Within DFT (PBEsol), B2 RuV (Pm-3m, No. 221) (-1.2% [111] uniaxial strain) is found to have a calculated band gap of 0.00 eV. In the lab, unstrained RuV (CsCl type, Pm-3m) shows a band gap of 0 eV (a metal, no gap).